Calculated properties

crystal & symmetry & system & functional & remark & result \\
\hline
Ga5P3Te2S & Pmm2 & - & r²SCAN & - & rms displacement at 298 K (Te, a) 0.095 Å; rms displacement at 298 K (Te, b) 0.091 Å; rms displacement at 298 K (Te, c) 0.102 Å; rms displacement at 298 K (S, a) 0.147 Å; rms displacement at 298 K (S, b) 0.093 Å; rms displacement at 298 K (S, c) 0.093 Å \\
KNb3O8 & Cmcm & O vacancy, site 8f at 0 0.3 0.59, in the growth that favours it most & r2SCAN with HSE06 band edges & further charges may be stable & formation energy with Fermi level in mid gap -0.87 eV \\
PdGeS3 & C2/m, #12 & native Ge interstitial, in the growth limit that most favours this defect & r2SCAN+rVV10 with HSE06 band edges & further charges may be stable & formation energy with Fermi level at valence band top (charge +3) 0.81 eV; formation energy with Fermi level at valence band top (charge +1) 0.55 eV; formation energy with Fermi level at valence band top (charge 0) 1.62 eV \\
AgSbF6 & Ia-3 & Ni on Sb's site, in the growth that favours it most & r2SCAN with HSE06 band edges & further charges may be stable & formation energy with Fermi level at valence band top (charge 0) 0.42 eV; formation energy with Fermi level at valence band top (charge -1) 1.54 eV; formation energy with Fermi level at valence band top (charge -2) 4.10 eV; formation energy with Fermi level at valence band top (charge -3) 7.79 eV \\